An O atom (bonded to 3 Ga; 2.63 Å from the defect) at an O vacancy with one H 3.0 Å away (charge -1; as H on metal; the missing O was bonded to 3 Ga; the metals nearest to the vacant site are Ga at 1.0 Å, Ga at 1.8 Å, Ga at 2.5 Å, Ga at 3.0 Å and Ga at 3.2 Å) in amorphous Ga2O3 was studied in LAK on r2SCAN geometries (remark: such values missed their lab check; a learned potential made the glass; metals trap two of the electrons; includes a lasting rearrangement of the glass), where its nuclear quadrupole coupling constant C_Q of ¹⁷O equals 5.57 MHz.

Substitutional Fe on the Ga site complexed with substitutional Sn on the Ga site (FeGa–SnGa) in hexagonal GaN (q = +1, S = 5/2, approximate Cs symmetry) was studied in PBEsol on HSE06 geometries, where its net unpaired spin on all iron atoms combined equals 3.82 electrons, its net unpaired spin on all gallium atoms combined equals 0.17 electrons, its net unpaired spin on all nitrogen atoms combined equals 1.00 electrons and its net unpaired spin on all tin atoms combined equals 0.01 electrons.

The band of the wag of GeH2 bonded to Ge and Si (mixed with the bend of SiH bonded to three Si; one mode per cell) at the reacting site after the step Ge2H6(g) → Ge2H5* + H* (at two bonded surface atoms (bare Si and bare Si)) on (110)-oriented silicon with hydrogen surface termination outside the reaction site (1.3 nm² supercell) was studied in rev-vdW-DF2 (remark: the product may have lower forms), where its harm. freq. equals 599 cm-1.

Within rev-vdW-DF2//r2SCAN+rVV10, the etch step (*O)SiF3 + HF(g) + NH3(g) → *OH + NH3(g) + SiF4(g) (HF breaking the last Si-O back bond, with NH3 as the proton's relay; once the site has reacted with 2 HF) on (101) face of α-cristobalite SiO2 carrying 4.9 NH2 per nm² (1.63 nm² supercell) (remark: not checked against measurements; a better way to the gas may need less; the surface is metastable, as it has a lower form) is found to have an E(both gaseous products desorbed) − E(both adsorbed) of 1.12 eV.